First-principles data

r2SCAN ΔSCF on r2SCAN+rVV10 geometries run on bare TiN(100) surface, C atom (in C4H10AlO; bonded to H, O and 2 C) of the adsorbed product of the step AlMe2(OiPr) → AlMe(OiPr)* + Me*, adsorbate coverage of 0.86 per nm² (remark: its lab check passed, but had no case like this; the program warned about the relaxation's electronic state; the product may have lower forms; the hole is probably overscreened in this small cell) finished: C 1s core-level binding energy (CLBE, Fermi-level reference, aligned to one measured peak) = 287.60 eV
r2SCAN ΔSCF on r2SCAN+rVV10 geometries run on surface-hydroxylated anatase TiO₂(001) (4.7 OH_t/nm²), C atom (in C11H19O2Ti; bonded to 3 H and C; 2.1 Å above the adsorbate-free surface's top heavy atom; one of 2 alike) of the adsorbed product of the step O-Ti(C5Me5)(OMe)2* + H2O → O-Ti(C5Me5)(OH)(OMe)* + MeOH (earlier: Ti(C5Me5)(OMe)3 binds at O-H and loses OMe as MeOH), adsorbate coverage of 0.78 per nm² (remark: its lab check passed, but had no case like this; the real surface's full reconstruction is left out; the product may have lower forms) finished: C 1s binding energy (referenced to the vacuum level of the adsorbate-free surface, calibrated to one measured line) = 290.51 eV
HSE06 ΔSCF on r2SCAN+rVV10 geometries run on F-covered AlN(0001) (3 F per 4 topmost Al), C atom (in C2H6Ga; bonded to 3 H and Ga, and to Al of the surface) of reacted GaMe3 (split into C2H6Ga (on Al and F) and CH3 (on Al)), adsorbate coverage of 1.00 per nm² (remark: its lab check passed, but had no case like this; the slab has an unscreened polarization field; the slab's own field lowers the top's lines by roughly 0.55 eV against the substrate's; other products may be lower) finished: C 1s binding energy (referenced to the vacuum level of the adsorbate-free surface, calibrated to one measured line) = 290.54 eV
r2SCAN ΔSCF on r2SCAN+rVV10 geometries run on bare Cu₂O(111) surface, C atom (in C2H5; bonded to 3 H and C) of reacted AlEt3 (split into C4H10Al (on Cu and O) and C2H5O (with O from the slab, with no bond to the surface)), adsorbate coverage of 0.81 per nm² (remark: its lab check passed, but had no case like this; another termination may be more stable; the surface is metastable, as it has a lower form; other products may be lower) finished: C 1s binding energy (referenced to the vacuum level of the adsorbate-free surface, calibrated to one measured line) = 290.00 eV
HSE06 ΔSCF on r2SCAN+rVV10 geometries run on bare monoclinic HfO2(-111), C atom (in CH3Cl2Si; bonded to 3 H and Si) of reacted SiMeCl3 (split into CH3Cl2Si (on Hf and O) and Cl (on Hf)), coverage 0.76 per nm² (remark: its lab check passed, but had no case like this; other products may be lower) finished: C 1s binding energy (referenced to the vacuum level of the adsorbate-free surface, calibrated to one measured line) = 290.20 eV
HSE06 ΔSCF on r2SCAN+rVV10 geometries run on hydroxylated (0001) slab of wurtzite ZnO (bridging OH: 5.6 nm⁻²), C atom (in C3H7O; bonded to H, O and 2 C) of reacted iPrOH (split into C3H7O (on Zn) and H (on O)), adsorbate coverage of 0.92 per nm² (remark: the slab has an unscreened polarization field; the slab's own field lowers the top's lines by roughly 0.2 eV against the substrate's; other products may be lower) finished: C 1s binding energy (referenced to the vacuum level of the adsorbate-free surface, calibrated to one measured line) = 289.62 eV
PBEsol ΔSCF on r2SCAN+rVV10 geometries run on OH-terminated amorphous Al₂O₃ (7.2 OH nm⁻²), C atom (in a molecule with no bond to the surface; bonded to 3 C and Ru; one of 2 alike) of intact adsorbed tricarbonyl(2,3-dimethylbutadiene)ruthenium, adsorbate coverage of 0.90 per nm² (remark: its lab check passed, but had no case like this; one small patch, and a learned potential made the glass; the surface is metastable, as it has a lower form) finished: C 1s binding energy (referenced to the vacuum level of the adsorbate-free surface, calibrated to one measured line) = 290.62 eV
r2SCAN ΔSCF on r2SCAN+rVV10 geometries run on bare θ-TaN(0001), ending in Ta, C atom (in C2H6Si; bonded to 3 H and Si) of reacted SiMe3Cl (split into C2H6Si (on Ta), CH3 (on Ta) and Cl (on Ta)), adsorbate coverage of 1.12 per nm² (remark: its lab check passed, but had no case like this; the surface is metastable, as it has a lower form; other products may be lower) finished: C 1s core-level binding energy (CLBE, Fermi-level reference, aligned to one measured peak) = 284.06 eV
PBEsol ΔSCF on r2SCAN+rVV10 geometries run on clean (100) surface of copper, C atom (bonded to 3 F and C; one of 2 alike) of intact adsorbed hexafluoroacetylacetone (enol), adsorbate coverage of 0.99 per nm² (remark: its lab check passed, but had no case like this) finished: C 1s core-level binding energy (CLBE, Fermi-level reference, aligned to one measured peak) = 291.19 eV
PBEsol ΔSCF on r2SCAN+rVV10 geometries run on hydroxylated monoclinic ZrO₂ (001) facet with 7.5 μ-OH groups per nm², C atom (in C4H10AlO; bonded to 3 H and C; one of 2 alike) of the adsorbed product of the step O-H* + AlMe2(OiPr) → O-AlMe(OiPr)* + CH4, adsorbate coverage of 0.93 per nm² (remark: its lab check passed, but had no case like this; the product may have lower forms) finished: C 1s binding energy (referenced to the vacuum level of the adsorbate-free surface, calibrated to one measured line) = 289.39 eV
PBEsol ΔSCF on r2SCAN+rVV10 geometries run on clean (0001) surface of cobalt, C atom (bonded to 2 O and C) of intact adsorbed tBuCOOH, adsorbate coverage of 1.19 per nm² (remark: its lab check passed, but had no case like this) finished: C 1s core-level binding energy (CLBE, Fermi-level reference, aligned to one measured peak) = 287.34 eV
PBEsol ΔSCF on r2SCAN+rVV10 geometries run on bare zinc-blende ZnS(110), C atom (bonded to O and 2 C; one of 2 alike) of intact adsorbed acetylacetone (enol), adsorbate coverage of 0.82 per nm² (remark: its lab check passed, but had no case like this; less sure, as electrons probably drifted into a level that the hole pulls down) finished: C 1s binding energy (referenced to the vacuum level of the adsorbate-free surface, calibrated to one measured line) = 292.76 eV